Simulation summary

r²SCAN+rVV10 run on NbNiTe₅(041) surface (space group Cmcm, no. 63), terminated by a half-occupied layer of Te over Te, NiTe (out of NiTe₂), Nb, Te, Te, a half-occupied layer of Te and Ni finished: work function = 5.00 eV
r2SCAN run on Pt₃AgZn₂(001) surface (space group P4/mmm, no. 123), terminated by Pt over Zn finished: work function = 5.54 eV
r2SCAN run on Au2PdIn (space group P4/mmm), (001) surface, ending in 2 Au over PdIn finished: work function = 4.94 eV
r²SCAN+rVV10 run on Ba₂Sb(101) surface (space group I4/mmm, no. 139), terminated by Ba over Sb finished: work function = 2.23 eV
r2SCAN run on WRu3 (space group Pmm2), (001) surface, ending in Ru over Ru and W finished: work function = 4.69 eV
r2SCAN run on tetragonal Heusler Rh₂FeSn(001) surface, terminated by 2 Rh over FeSn finished: work function = 4.67 eV
r2SCAN run on Y₄MgZn₃(001) surface (space group Pmmm, no. 47), terminated by YZn over Y finished: work function = 3.63 eV
r2SCAN run on TbPdAl (space group P-62m), (10-10) surface, ending in Tb over Pd finished: work function = 2.92 eV